DFT results

Crystal, Space group, System, Theory, Remark, Result
the reaction CH3OH* → CH2OH* + H* on Al/Ir-terminated IrAl(110), -, -, rev-vdW-DF2, this method missed its lab check, "ETS − EIS, with the adsorbed reactant as initial state 0.83 eV; transition-state energy referenced to the vapour-phase reactant 0.05 eV"
"Si(100)-(2×1), with one OH and one H on each dimer, and every OH on the same side of the row", -, "reaction Si-H* + Ru(EtCp)2 → Si-Ru(EtCp)* + EtCpH (Ru(EtCp)2 = bis(ethylcyclopentadienyl)ruthenium) at a full inhibitor layer of (dimethylamino)trimethylsilane (bound by SiMe3(NMe2) + H* → SiC3H9* + C2H7N; 3.4 per nm²), 1.18 nm² cell, gas at 10 Pa", transition-state theory on ωB97M-V//r²SCAN+rVV10, "not checked against measurements; crowded by its periodic images; from a constrained structure, not a true saddle; the final products' energy is unknown; with estimated vibrations", "log10 of the net turnover frequency in s⁻¹ at 150 °C, neglecting competing reactions -88.8; log10 of the net turnover frequency in s⁻¹ at 250 °C, neglecting competing reactions -72.5; log10 of the net turnover frequency in s⁻¹ at 350 °C, neglecting competing reactions -61.3"
wurtzite OZn, P6₃mc, "As-for-Zn substitution (AsZn), defect charge +1, concentration 1e20 cm⁻³, carrier-phonon scattering not included", r²SCAN + T-matrix and Boltzmann transport, this method missed its lab check on dopants that give free carriers; the defect's scattering is probably a little low, average phonon-defect scattering rate at 1.5 THz due to force-constant changes only 28 ns⁻¹; average phonon-defect scattering rate at 2 THz due to force-constant changes only 100 ns⁻¹; average phonon-defect scattering rate at 3 THz due to force-constant changes only 64 ns⁻¹; average phonon-defect scattering rate at 4 THz due to force-constant changes only 68 ns⁻¹
"2×1-reconstructed Si₀.₅Ge₀.₅(100) surface, one H per dimer atom", -, "etch step (*Si)2(*SiH)GeF + HF(g) → (*Si)(*SiH)GeF2 + *SiH (HF breaking the Ge-Si back bond), initial Ge site coordination: 1 F at 1.76 Å + 3 Si at 2.40/2.41/2.45 Å, A_cell = 1.22 nm²", ωB97M-V//r²SCAN+rVV10, r2SCAN+rVV10 missed its lab check on barriers; one random arrangement of the alloy, Ea from the adsorbed state 2.07 eV; ETS relative to the separated reactants 1.52 eV; reverse activation energy 1.64 eV
an isolated pair of neutral Li and Ta atoms, -, "lowest electronic state found, relative to the separate atoms", scalar-relativistic LDA, not checked against measurements, V(r = 0.4 Å) 685.1 eV; V(r = 0.45 Å) 490.7 eV; V(r = 0.5 Å) 357.9 eV; V(r = 0.6 Å) 200.6 eV
gaseous FeI(CO)4, -, name: tetracarbonyliodoiron, ωB97M-V//ωB97X-D3(BJ), -, Fe 3d contribution to the orbital from which the electron is removed in vertical ionisation 62 %; I 5p contribution to the orbital from which the electron is removed in vertical ionisation 15 %; C 2p contribution to the orbital from which the electron is removed in vertical ionisation 8 %; C 2s contribution to the orbital from which the electron is removed in vertical ionisation 8 %; O 2p contribution to the orbital from which the electron is removed in vertical ionisation 4 %; RMS radius of the orbital vacated by vertical ionization 1.6 Å
CH₃I(ads) → CH₃(ads) + I(ads) on the Ni(111) surface, -, -, rev-vdW-DF2, -, "r(C···I) of the scissile bond in the transition structure 2.69 Å; ν_imag of the transition state (magnitude, slab frozen) 316 cm⁻¹; q_ads(TS), net Bader charge -0.05 e; ΔE_ZPE‡ for the forward reaction -0.09 eV"
aqueous Si-Ge scission with OH⁻ as the etching species (SiH₂(OH)-GeH₃ cluster for SiGe), -, "3 additional explicit water molecules, 1 M etchant, associative mechanism", r²SCAN-D4/SMD//B3LYP-D4, "this method missed its lab check; in ωB97M-V/SMD it lies below a neighboring minimum, so is no barrier from that side", free energy of the second transition state (Si–Ge bond breaking) relative to the isolated reactants at 25 °C 4.8 kJ mol⁻¹
β-Si₃N₄(0001) slab capped with 6.0 NH₂/nm² and 6.0 NH/nm², -, "etch step (*N)SnF3 + HCl(g) → *NH + SnClF3(g) (HCl breaking the last Sn-N back bond; once the site has reacted with 2 HF; Sn in place of the reacting Si atom; the site also has a dative bond to *NH; the site also has a dative bond to *NH2), supercell cross-section 1.50 nm²", HSE06-D3(BJ)//r²SCAN+rVV10, r2SCAN+rVV10 missed its lab check on barriers; a higher saddle may lie on the way; the saddle covers only a later part of the step; the saddle covers only part of the step, E(TS) − E(adsorbed products) 1.53 eV
underdense amorphous InGaZnO₄ of density 5.53 g/cm³, -, "O atom (bonded to 1 Ga and 2 Zn at 1.78 to 1.95 Å), defect-free quenched configuration #8", DFT (r2SCAN), such values missed their lab check; a learned potential made the glass, nuclear quadrupole coupling constant C_Q of ¹⁷O 5.18 MHz; electric field gradient asymmetry parameter 0.57
"wurtzite AlN with In on 8.33% of the cation sites, with the dopants filling whole columns along c", -, "stress-free, Al44In4N48 cell", DFT (r2SCAN), -, "low-frequency dielectric constant for E ⊥ c, clamped cell 8.10; κ33 (static, fixed strain) 9.51"
Σ35 (513)[11-2] symmetric tilt grain boundary in rock-salt MgO, -, -, hybrid DFT (HSE06), "from thin grains and few k-points, so it can be tenths of an eV off; the two grains' band edges are offset, which narrows the gap", theoretical bandgap 4.99 eV; highest occupied level relative to the bulk valence band maximum 0.01 eV; lowest empty level relative to the bottom of the bulk conduction band -1.15 eV